Simulation summary

## NiSi(010)/F/NiSi(010) sandwich (MnP-type NiSi, 7 F atoms per nm²), stacking from bottom to top, close-packed rows parallel
r2SCAN results
remark: an idealized interface; a lower structure may exist
average Bader charge of F atoms in the interlayer: -0.90 e
min. F-Si interatomic distance, d_min: 1.61 Å
min. F-Ni interatomic distance, d_min: 2.03 Å

## RhAl(110)/F/RhAl(110) sandwich (CsCl-type RhAl, 8 F atoms per nm²), stacking from bottom to top, close-packed rows parallel
r2SCAN results
remark: an idealized interface; a lower structure may exist
average Bader charge of F atoms in the interlayer: -0.95 e
min. F-Al interatomic distance, d_min: 1.75 Å
min. F-Rh interatomic distance, d_min: 2.23 Å

## C54 TiSi2(001)/TiSi2(001) interface with 6.8 F atoms/nm², bottom layer first, close-packed atomic rows parallel, lattice parameters ordered a < b < c
r2SCAN results
remark: an idealized interface; a lower structure may exist
average Bader charge of F atoms in the interlayer: -0.86 e
min. F-Si interatomic distance, d_min: 1.66 Å
min. F-Ti interatomic distance, d_min: 2.04 Å

## the hcp Ru(0001) / 12.3 F atoms per nm² / hcp Ru(0001) junction, listed from the bottom up, close-packed rows parallel
r2SCAN results
remark: an idealized interface
average Bader charge of F atoms in the interlayer: -0.67 e
min. F-Ru interatomic distance, d_min: 2.05 Å

## TiSi(010)/F/TiSi(010) sandwich (FeB-type TiSi, 7.7 F atoms per nm²), stacking from bottom to top, close-packed rows parallel
r2SCAN results
remark: an idealized interface
average Bader charge of F atoms in the interlayer: -0.79 e
min. F-Si interatomic distance, d_min: 2.60 Å
min. F-Ti interatomic distance, d_min: 1.95 Å